DFT results

Calculations on neutral Pd on the Sc site (PdSc) in Sc-Pd-Cu compound Sc2PdCu in Fm-3m, No. 225 (32-atom cell, μi = μi(pure element)) with HSE06 (remark: doubtful: it includes the strain energy of another functional's geometry) yield a formation energy of 0.05 eV. With PET-MAD-S 1.6 (machine-learned potential), we obtain for a neutral Ga monovacancy (VGa) in Mo-Ni-Ga compound MoNi9Ga2 in P4/mmm, No. 123 (48-atom cell, μi = μi(pure element)) a formation energy of 3.09 eV. Calculations on a neutral O monovacancy (VO) (site 1 of 3) in NiSe2O5 in C2/c, No. 15 (32-atom cell, μi = μi(pure element)) with r2SCAN+rVV10 yield a formation energy of 1.70 eV. With HSE06, we obtain for a neutral Sn vacancy (site 1 of 2) in Nb12PtSn3 in Pmmm (32-atom cell, from the pure elements) (remark: doubtful: it includes the strain energy of another functional's geometry) a formation energy of 5.14 eV. With r2SCAN+SOC, we obtain for neutral Ca on the Sr site (CaSr) in ordered Sr0.5Ca0.5Pd2In in P-6m2, No. 187 (32-atom cell, μi = μi(pure element)) (remark: doubtful: it includes the strain energy of another functional's geometry) a formation energy of 0.02 eV. With r2SCAN+D3(BJ), we obtain for a neutral Mo monovacancy (VMo) (site 3 of 3) in ZrMo3S7Te in P3m1, No. 156 (36-atom cell, μi = μi(pure element)) a formation energy of 6.27 eV. With r2SCAN, we obtain for a neutral Ba monovacancy (VBa) in barium tin telluride (BaSn2Te3) in Pmc2_1, No. 26 (24-atom cell, μi = μi(pure element)) a formation energy of 4.73 eV. With LDA, we obtain for a neutral Mg-on-Y antisite (site 1 of 2) in MgY8S4 in C2/m (26-atom cell, from the pure elements) (remark: doubtful: it includes the strain energy of another functional's geometry) a formation energy of 1.64 eV. With r2SCAN, we obtain for a neutral Si monovacancy (VSi) in Ge5Si2C in Cmm2, No. 35 (32-atom cell, μi = μi(pure element)) a formation energy of 1.95 eV. With PET-OMAD-S (machine-learned potential), we obtain for a neutral La vacancy in Mg2LaZn4 in I4/mmm (28-atom cell, from the pure elements) a formation energy of 2.15 eV. With PET-OMat-S (machine-learned potential), we obtain for neutral Ni on the Zr site (NiZr) (10-fold site) in Zr3Ni4Sb2As2 in Fmm2, No. 42 (33-atom cell, μi = μi(pure element)) a formation energy of 3.17 eV. With PET-MAD-S 1.6 (machine-learned potential), we obtain for a neutral N interstitial (N_{i}) in B3N2As in I-4m2, No. 119 (30-atom cell, μi = μi(pure element)) a formation energy of 1.89 eV. Calculations on neutral Pd on the Rh site (PdRh) (next to 3 In, 1 Pd, 3 Rh and 4 Y) in Y-Rh-Pd-In compound Y2Rh3PdIn2 in P3m1, No. 156 (32-atom cell, μi = μi(pure element)) with HSE06 (remark: doubtful: it includes the strain energy of another functional's geometry) yield a formation energy of -0.45 eV. With LDA, we obtain for a neutral Ba vacancy in BaCaZnSe3 in Cmcm (36-atom cell, from the pure elements) (remark: doubtful: it includes the strain energy of another functional's geometry) a formation energy of 7.25 eV. Calculations on a neutral Tm monovacancy (VTm) in MgCu2-type TmAl2 (24-site supercell, μ_Al at the Al-rich limit) with PBEsol yield a formation energy of 1.08 eV. Calculations on neutral Pt on the Se site (PtSe) in HfPtS2Se2 in P-3m1, No. 164 (24-atom cell, μi = μi(pure element)) with rev-vdW-DF2 yield a formation energy of 1.63 eV. With r2SCAN, we obtain for a neutral Na monovacancy (VNa) in sodium technetium oxide (Na4TcO5) in I4, No. 79 (30-atom cell, μi = μi(pure element)) a formation energy of 1.71 eV. Calculations on a neutral O monovacancy (VO) (next to 2 Ge) in Sr2GeO4 in I4/mmm, No. 139 (35-atom cell, μi = μi(pure element)) with PBEsol yield a formation energy of 4.66 eV. With r2SCAN+rVV10, we obtain for a neutral In monovacancy (VIn) (next to 3 As and 1 P) in ordered In0.5Ga0.5P0.25As0.75 in Pm, No. 6 (32-atom cell, μi = μi(pure element)) (remark: doubtful: it includes the strain energy of another functional's geometry) a formation energy of 3.84 eV. Calculations on neutral Zn on the Ga site (ZnGa) (site 1 of 5) in Ca-Zn-Ga compound Ca2ZnGa7 in P-4m2, No. 115 (30-atom cell, μi = μi(pure element)) with r2SCAN+SOC (remark: doubtful: it includes the strain energy of another functional's geometry) yield a formation energy of 0.00 eV. With HSE06, we obtain for a neutral C monovacancy (VC) (next to 3 Al and 3 Nb) in aluminum niobium carbide (Al4Nb3C6) in R-3m, No. 166 (52-atom cell, μi = μi(pure element)) (remark: doubtful: it includes the strain energy of another functional's geometry) a formation energy of 0.90 eV. With PBEsol, we obtain for a neutral V interstitial in RbMnVBr6 in P312 (27-atom cell, from the pure elements) a formation energy of -0.24 eV. With vdW-DF2, we obtain for a neutral Si monovacancy (VSi) (5-fold site) in barium zinc gallium silicide (Ba2ZnGa4Si3) in P-4m2, No. 115 (30-atom cell, μi = μi(pure element)) (remark: doubtful: it includes the strain energy of another functional's geometry) a formation energy of 0.13 eV. Calculations on a neutral B interstitial (B_{i}) in stillwellite-type BaBAsO5 (24-atom cell, μi = μi(pure element)) with WC (remark: doubtful: it includes the strain energy of another functional's geometry) yield a formation energy of -0.98 eV. With optPBE-vdW, we obtain for a neutral Ga monovacancy (VGa) (next to 4 P) in In5Ga2P5As2 in Imm2, No. 44 (28-atom cell, μi = μi(pure element)) (remark: doubtful: it includes the strain energy of another functional's geometry) a formation energy of 3.91 eV. Calculations on a neutral Ge monovacancy (VGe) (next to 3 Ca and 6 Mg) in calcium magnesium germanide (CaMgGe) in P31m, No. 157 (27-atom cell, μi = μi(pure element)) with PET-OMat-S (machine-learned potential) yield a formation energy of 2.15 eV. Calculations on a neutral Sc monovacancy (VSc) in Ca2Sc2Sb2P in I4/mmm, No. 139 (35-atom cell, μi = μi(pure element)) with PBEsol yield a formation energy of 1.03 eV. Calculations on a neutral Sc interstitial (Sc_{i}) in scandium hafnium antimonide (ScHfSb) in P4/nmm, No. 129 (24-atom cell, μi = μi(pure element)) with HSE06 (remark: doubtful: it includes the strain energy of another functional's geometry) yield a formation energy of 3.30 eV. With HSE06, we obtain for a neutral Pb vacancy (site 1 of 7) in Pb7SSe2Te4 in P1 (28-atom cell, from the pure elements) (remark: doubtful: it includes the strain energy of another functional's geometry) a formation energy of 2.07 eV. Calculations on a neutral In monovacancy (VIn) (site 1 of 2) in Co-Ni-In compound Co3Ni3In2 in Amm2, No. 38 (32-atom cell, μi = μi(pure element)) with r2SCAN yield a formation energy of 2.28 eV. Calculations on a neutral H vacancy in LiH3N3C3O3Cl in R3m (28-atom cell, from the pure elements) with LDA (remark: doubtful: it includes the strain energy of another functional's geometry) yield a formation energy of 3.29 eV. With HSE06, we obtain for neutral Y on the Ba site (YBa) in barium yttrium hafnium oxide (Ba2YHfO6) in Fm-3m, No. 225 (40-atom cell, μi = μi(pure element)) (remark: doubtful: it includes the strain energy of another functional's geometry) a formation energy of -1.88 eV.